DFT results

G0W0 from r²SCAN (with r²SCAN's spin-orbit coupling added) gives ordered InAs₀.₂₅P₀.₇₅ [I-42m] a theoretical minimum direct band gap (G0W0+SOC) of 1.12 eV and a theoretical offset of the smallest direct gap above the band gap in G0W0 with SOC of 0.00 eV.
G0W0 from r²SCAN (with r²SCAN's spin-orbit coupling added) predicts that Ca₂GaPN₄ [I-4] has a theoretical minimum direct band gap (G0W0+SOC) of 5.73 eV and a theoretical offset of the smallest direct gap above the band gap in G0W0 with SOC of 0.32 eV.
G0W0 from r²SCAN (with r²SCAN's spin-orbit coupling added) predicts that ordered Ga₀.₈Al₀.₂N [I-4m2] has a theoretical minimum direct band gap (G0W0+SOC) of 3.74 eV and a theoretical offset of the smallest direct gap above the band gap in G0W0 with SOC of 0.00 eV.
G0W0 from r²SCAN (with r²SCAN's spin-orbit coupling added) gives Zn₃Al₂S₆ [R3] a theoretical minimum direct band gap (G0W0+SOC) of 4.27 eV and a theoretical offset of the smallest direct gap above the band gap in G0W0 with SOC of 0.00 eV.
G0W0 from r²SCAN (with r²SCAN's spin-orbit coupling added) predicts that Rb2AuSb [Cmcm] has a theoretical minimum direct band gap (G0W0+SOC) of 2.01 eV and a theoretical offset of the smallest direct gap above the band gap in G0W0 with SOC of 0.00 eV.
G0W0 from r²SCAN (with r²SCAN's spin-orbit coupling added) predicts that Ba₂LuAgO₄ [P4/mmm] has a theoretical minimum direct band gap (G0W0+SOC) of 3.31 eV and a theoretical offset of the smallest direct gap above the band gap in G0W0 with SOC of 0.38 eV.
G0W0 from r²SCAN (with r²SCAN's spin-orbit coupling added) predicts that Mg2GaPN4 [Pmn21] has a theoretical minimum direct band gap (G0W0+SOC) of 4.62 eV and a theoretical offset of the smallest direct gap above the band gap in G0W0 with SOC of 0.00 eV.
G0W0 from r²SCAN (with r²SCAN's spin-orbit coupling added) gives Ca₅Sb₂Te₂ [Cmce] a theoretical minimum direct band gap (G0W0+SOC) of 1.53 eV and a theoretical offset of the smallest direct gap above the band gap in G0W0 with SOC of 0.00 eV.
G0W0 from r²SCAN (with r²SCAN's spin-orbit coupling added) gives AgCdGaTe3 [Cc] a theoretical minimum direct band gap (G0W0+SOC) of 1.06 eV and a theoretical offset of the smallest direct gap above the band gap in G0W0 with SOC of 0.00 eV.
G0W0 from r²SCAN (with r²SCAN's spin-orbit coupling added) gives Hg2Nb2O7 [Fd-3m] a theoretical minimum direct band gap (G0W0+SOC) of 2.34 eV and a theoretical offset of the smallest direct gap above the band gap in G0W0 with SOC of 0.56 eV.
G0W0 from r²SCAN (with r²SCAN's spin-orbit coupling added) predicts that AgMgGaTe₃ [C222₁] has a theoretical minimum direct band gap (G0W0+SOC) of 1.77 eV and a theoretical offset of the smallest direct gap above the band gap in G0W0 with SOC of 0.00 eV.
G0W0 from r²SCAN (with r²SCAN's spin-orbit coupling added) gives Zn₂BeO₃ [Cmc2₁] a theoretical minimum direct band gap (G0W0+SOC) of 4.68 eV and a theoretical offset of the smallest direct gap above the band gap in G0W0 with SOC of 0.00 eV.